When BeB2C2 in Pmmn is calculated with DFT (r2SCAN), the isochoric specific heat at 298 K is 1.01 J/(g K). When CaAlSiN3 in P21 is calculated with DFT (r2SCAN), the isochoric specific heat at 298 K is 0.696 J/(g K). We ran DFT (r2SCAN) on Zn2SnGeAs4 in I-4 and found that its strongest infrared line is 257 cm-1, its strongest infrared line's intensity is 461 km/mol, its total infrared intensity is 1218 km/mol and its highest polar longitudinal frequency is 268 cm-1. When C20H12FeN8Pt in P-1 is calculated with r2SCAN + SOC, the undoped conductivity over relaxation time (best conducting, 900 K) is 0.00058 ×10¹⁸ per Ω m s, the undoped conductivity over relaxation time (second, 900 K) is 0.00045 ×10¹⁸ per Ω m s and the undoped conductivity over relaxation time (third, 900 K) is 4.2e-05 ×10¹⁸ per Ω m s. We ran r2SCAN+rVV10 on AgGaSnSe4 in I-4 (remark: without LO-TO splitting) and found that its highest zone-center phonon frequency is 248 cm⁻¹. We ran DFT (r2SCAN) on ScGa7N8 in Cm (remark: signs depend on the cell's orientation) and found that its piezoelectric stress coefficient (e11) is 0.92 C/m², its piezoelectric stress coefficient (e12) is -0.43 C/m², its piezoelectric stress coefficient (e13) is -0.41 C/m², its piezoelectric stress coefficient (e15) is 0.00 C/m², its piezoelectric stress coefficient (e24) is 0.08 C/m² and its piezoelectric stress coefficient (e26) is -0.28 C/m². We ran r2SCAN + SOC on AuSnAs in C2 (remark: The undoped crystal's own electrons and holes change the coefficient by 10 μV/K or more up to 10¹⁹ per cm³ at 300 K, up to 10²⁰ at 600 K and up to 10²⁰ at 900 K, and the second set's often at heavier doping and lower temperature too. Those values, of which some even have their sign reversed, hang on the gap, and on giving electrons and holes the same relaxation time. r2SCAN usually makes a gap too narrow. HSE06 gives these bands a gap of 0.14 eV) and found that its undoped Seebeck coefficient (300 K) is -62 μV/K, its undoped Seebeck coefficient (600 K) is -46 μV/K and its undoped Seebeck coefficient (900 K) is -32 μV/K. We ran DFT (r2SCAN) on Ba2(PO4)I in P21/c and found that its static dielectric constant is 7.9.